Computed values

MACE-MPA-0 (machine-learned potential) predicts that PdAg8 [I4/mmm] has a volume of 17.6 A^3/atom.
LDA predicts that an In_Pb center in trigonal CsNaPbF6 (cesium sodium lead fluoride) [P312] (25% In) has a net spin magnetisation per cell of 1 μB and a largest single-site spin moment (m_max) of 0.149 μB.
rev-vdW-DF2 predicts that the (11-20) surface of trigonal CaMg5As4 (calcium magnesium arsenide) [P-3m1] (8.6 Å film) has a valence band maximum below the vacuum level of 4.52 eV.
optB88-vdW gives the (010) surface of orthorhombic SrCa2Te3 (strontium calcium telluride) [Immm] (6.4 Å film) (remark: doubtful: it includes the strain energy of another functional's geometry) a γ_surf of 0.42 J/m².
HSE06+D3 predicts that a nanosheet of monoclinic Hf2SnSSe5 [Cm] (2 layers) has an E_vac − E_CBM of 5.53 eV.
r2SCAN+D4 predicts that hexagonal intermetallic Ag3Cu (11-20) [P-6m2] (4.2 Å film) has a DOS within ~0.2 eV of EF of 0.270 states/eV per atom.
WC gives Ga substituting for Ti in α-Ti [P63/mmc] (3.12% Ga) a DOS within ~0.4 eV of EF of 1.288 states/eV per atom.
PBEsol predicts that a (001)-cut slab of intermetallic Fe2Pd6Ag (about 8 Å thick (on the ordered crystal's own axes), with Co for the outermost Fe) has a net spin moment of 0.71 μB/atom.
r2SCAN predicts that a neutral H_i center in monoclinic Sb3O4Cl [P2/c] (32-atom cell) has a greatest distance moved by any host atom of 0.775 Å.
HSE06 gives rhombohedral Sc5AgSe6S2 [R3m] a volume of 24.5 A^3/atom.
optPBE-vdW predicts that tetragonal Pd7AlGe2 (palladium aluminum germanide) [I4/mmm] (remark: doubtful: it includes the strain energy of another functional's geometry) has an E_f of -0.50 eV per atom.
r2SCAN predicts that rhombohedral La2AsTe [R-3m] has a DOS within ~0.2 eV of EF of 0.441 states/eV per atom and a Fermi-surface average of vF of 5.387 10⁵ m/s.
HSE06 predicts that L12 TaRh3 (111) (8.9 Å film) (remark: doubtful: it includes the strain energy of another functional's geometry) has a γ_surf of 2.71 J/m².
HSE06 predicts that a neutral Ta vacancy in MgTaRh2 [I4/mmm] (32-atom cell, from the pure elements) (remark: doubtful: it includes the strain energy of another functional's geometry) has a formation energy E_f of 2.48 eV.
r2SCAN predicts that tetragonal intermetallic TaNb8 (100) [I4/mmm] (14.7 Å film) has a DOS within ~0.2 eV of EF of 1.065 states/eV per atom.
vdW-DF2 predicts that tetragonal intermetallic MgAuZn2 (100) [I4/mmm] (8.1 Å film) (remark: doubtful) has a DOS within ~0.2 eV of EF of 0.325 states/eV per atom.
DD-r2SCANH gives a neutral v_S center (site 1 of 2) in tetragonal ordered ZnS0.75Te0.25 [P-4m2] (32-atom cell) a calculated widest band gap in the vicinity of the Fermi level of 2.163 eV and a calculated energy separation between the highest filled and lowest empty states of 2.163 eV.
PBEsol gives tetragonal intermetallic Ca2Mg5Y [I4/mmm] a DOS within ~0.2 eV of EF of 0.738 states/eV per atom, a Hill-averaged shear modulus GH of 17.49 GPa, a VRH Young's modulus of 44.50 GPa, an elastic tensor component C11 of 69.06 GPa, an elastic tensor component C12 of 0.04 GPa and an elastic tensor component C13 of 28.53 GPa.
r2SCAN+SOC gives a neutral v_Ti center in tetragonal intermetallic TiMo2Al2 [P4/mbm] (30-atom cell, from the pure elements) a formation energy E_f of 3.38 eV.
mBEEF gives monoclinic In5P2As2Sb [Cm] (remark: doubtful: it includes the strain energy of another functional's geometry) an E_f of -0.27 eV per atom.
MACE-MPA-0+D3(BJ) (machine-learned potential) predicts that N substituting for O (site 3 of 4) in SnGe3O8 [P2/m] (1 in 32) has a substitution energy E_sub of 4.10 eV.
PET-MAD-S 1.6 (machine-learned potential) gives cubic intermetallic ScAg5 [F-43m] a polycrystalline Poisson's ratio ν (Hill average) of 0.353, a polycrystalline longitudinal elastic wave velocity vl of 3.669 km/s, a speed of sound (shear waves, polycrystal) of 1.747 km/s and a θD from the mean sound velocity of 220.1 K.
LDA predicts that a neutral v_Fe center in alpha-FeSO4 [Cmcm] (36-atom cell) has a net spin magnetisation per cell of 22 μB and a largest single-site spin moment (m_max) of 3.738 μB.
PBEsol predicts that the (11-20) surface of rhombohedral IrF3 (iridium fluoride) [R-3c] (4.9 Å film) has a valence band maximum below the vacuum level of 6.54 eV.